Computed values

[r2SCAN] α-Al2O3 in R-3c, Mo on Al's site, charge +3, atom: Al with 6 O at 1.79 to 2.10 Å, 2.8 Å from the defect: QTAIM atomic charge of Al in the ground state = 2.50 e, change in Al Bader charge relative to the perfect crystal = -0.01 e
[r²SCAN on r²SCAN+rVV10 geometries] bare RuAl(110), surface Al atom (bonded to 6 Ru and 3 Al, and to Co of the adsorbate; level with the adsorbate-free surface's top heavy atom; one of 2 alike) beside intact adsorbed CoCp2, coverage 1.00 per nm² (remark: partly dissociated, with a bond stretched by over 18%; at best metastable, as a reacted form is lower): Q_Bader of Al (ground state) = 1.84 e, q_Bader(Al) with the core hole (hole charge included) = 0.39 e
[r2SCAN] w-aluminium nitride, B–H complex (B(Al)–H(i)), charge -1, atom: Al with 1 H at 1.83 Å, 4 N at 1.90 to 1.92 Å and 1 B at 2.47 Å, 1.8 Å from the defect: QTAIM atomic charge of Al in the ground state = 2.40 e, change in Al Bader charge relative to the perfect crystal = 0.00 e
[r2SCAN] amorphous Ni55W45 with one added Al atom, relaxed from the largest voids, mean over sites (remark: a learned potential made the glass): Bader charge of Al at the saddle point of the lowest-barrier hop = 1.93 e, Bader volume of Al at the transition state of the easiest hop = 5.7 Å³, magnetic moment of Al at the saddle point of the lowest-barrier hop = 0.0 μ_B, Al nearest-neighbor distance in the transition state of the easiest hop = 2.22 Å
[r²SCAN on r²SCAN+rVV10 geometries] amorphous InGaZnO4 surface at a coverage of 6.9 OH per nm², Al atom (in C2H6Al; bonded to 2 C, and to 2 O of the surface) of the adsorbed product of the step O-H* + AlMe3 → O-AlMe2* + CH4, coverage 0.86 per nm² (remark: one small patch, and a learned potential made the glass; the surface is metastable, as it has a lower form; the product may have lower forms): Q_Bader of Al (ground state) = 2.37 e, q_Bader(Al) with the core hole (hole charge included) = 2.58 e, adsorbate's uptake of Bader electrons in response to core ionisation (overstates the charge transfer) = 0.25
[r²SCAN on r²SCAN+rVV10 geometries] bare NiAl(110), surface Al atom (bonded to 6 Ni and Al, and to 2 F of the adsorbate; 0.3 Å above the adsorbate-free surface's top heavy atom) beside reacted SF4 (split into S (on Al and Ni), 2 × F (on Al and Ni) and 2 × F (on Al)), coverage 1.08 per nm² (remark: other products may be lower): Q_Bader of Al (ground state) = 2.05 e, q_Bader(Al) with the core hole (hole charge included) = 1.13 e
[r²SCAN (VASP)] carborundum in P6_3mc, Al substituting for Si at the (0001) triple Shockley-type stacking fault, (5,3) in Zhdanov notation,, 4H polytype, Zhdanov numbers counted towards the Si face, charge -1: Bader charge of Al at the site nearest the fault plane = 2.3 e, d_min(Al–C) at the site closest to the fault plane = 1.969 Å, off-center displacement of Al at the site closest to the fault plane = 0.00 Å, Bader charge on Al in the bulk-like region far from the fault = 2.3 e, shortest nearest-neighbour distance d(Al–C) at a site remote from the fault = 1.972 Å, off-center displacement of Al far from the fault = 0.00 Å
[r²SCAN+rVV10] isolated Al atom on substrate-free 1H-MoS2 single layer with a same-side S vacancy pair on nearest-neighbour sites of the upper face, where it lands from below: Bader charge on the Al atom = 1.03 e, site-projected moment of Al (Hirshfeld scheme) = 0.00 μ_B, total spin magnetic moment = 1 μ_B, shortest aluminum–sulfur distance = 2.53 Å, shortest aluminum–molybdenum distance = 3.24 Å
[r2SCAN] amorphous CaMgSi2O6 with one added Al atom, charge 0, mean over cells' lowest sites (remark: a learned potential made the glass; charge or spin leaves the guest in some cells): Bader charge on the Al atom = 2.58 e, total spin magnetic moment = 1 μ_B
[r²SCAN on r²SCAN+rVV10 geometries] hydroxylated α-cristobalite SiO2(101) (single silanols, 4.9 OH/nm²), Al atom (bonded to 3 Br, and to O of the surface) of intact adsorbed AlBr3, coverage 0.61 per nm²: Q_Bader of Al (ground state) = 2.34 e, q_Bader(Al) with the core hole (hole charge included) = 2.35 e, adsorbate's uptake of Bader electrons in response to core ionisation (overstates the charge transfer) = 0.13